First-principles data

TaCrN [P31m] by DFT (PBEsol) → calculated energy gap 0.0 eV
La5Cu4Zn [P4/mmm], (101) surface, 14.1 Å film by HSE06 hybrid DFT → calculated energy gap 0.0 eV
La2OS2 [Cmc21], (010) surface, 15.3 Å film by r2SCAN meta-GGA → calculated energy gap 2.3 eV
trigonal BaSi2 [P-3m1, no. 164] by DFT (PBEsol) → calculated energy gap 0.0 eV [measured: BaSi2 (phase not stated): band gap = 1.3 eV (approximate value)]
BaSr2In3, film, in (101) orientation,, t_film ≈ 8 Å, surface ∥ parent {310}_cubic by HSE06 hybrid DFT → calculated energy gap 0.0 eV
ZrTa7C4 [P3m1, no. 156] by HSEsol → calculated energy gap 0.0 eV
ScTiIrNi(110) surface [F-43m, no. 216], film 4.4 angstroms in thickness by HISS+SOC → calculated energy gap 0.0 eV
Sb3Te2Se2 [C2/m, no. 12] by optB88-vdW → calculated energy gap 0.0 eV
ZrTaC [C2/m, no. 12] by r2SCAN meta-GGA → calculated energy gap 0.0 eV
TiIr2In [P4/mmm, no. 123] by r2SCAN meta-GGA → calculated energy gap 0.0 eV
MgRhIn2 [Cmcm], (001) surface, 12.6 Å film by HSE06 hybrid DFT → calculated energy gap 0.0 eV
RuNi2Ga3 [P4/mmm, no. 123] by HISS+SOC → calculated energy gap 0.0 eV
YZr2Ga(110) surface [Cmcm, no. 63], film 12.5 angstroms in thickness by HSE12s → calculated energy gap 0.0 eV
WB4(10-10) surface [P63/mmc, no. 194], film 5.1 angstroms in thickness by DFT (PBEsol) → calculated energy gap 0.0 eV
IrRh2(001) surface [I41/amd, no. 141], film 22.8 angstroms in thickness by TM → calculated energy gap 0.0 eV
ZnNa2SiSe4 [Fmm2] by HSE06 hybrid DFT → calculated energy gap 2.0 eV
Ba2HfS2Se2(100) surface [I4/mmm, no. 139], film 7.4 angstroms in thickness by HSE06 hybrid DFT → calculated energy gap 1.7 eV
K2YO6I [Fm-3m, no. 225] by HSE06 hybrid DFT → calculated energy gap 4.4 eV
Fe4Rh5Zn(110) surface [P4/mmm, no. 123], film 8.4 angstroms in thickness by HISS → calculated energy gap 0.0 eV
AuCu2Sn3(11-20) surface [R-3, no. 148], film 3.6 angstroms in thickness by HSE06 hybrid DFT → calculated energy gap 0.0 eV
Bi3SbTe2(010) surface [C2/c, no. 15], film 20.9 angstroms in thickness by r2SCAN meta-GGA → calculated energy gap 0.0 eV
Zn3S2Te [Imm2, no. 44] by HSE06 hybrid DFT → calculated energy gap 2.1 eV
La2Fe2O3S2(100) surface [I4/mmm, no. 139], film 7.9 angstroms in thickness by r2SCAN meta-GGA → calculated energy gap 0.0 eV
orthorhombic CaVO3(100) surface [Pnma, no. 62], film 10.6 angstroms in thickness by HSE06 hybrid DFT (remark: doubtful) → calculated energy gap 0.9 eV
W2Pt3Pd [Pmm2], (110) surface, 6.8 Å film by DFT (PBEsol) → calculated energy gap 0.0 eV
Fe3Ge [Fm-3m, no. 225] by MGGAC → calculated energy gap 0.0 eV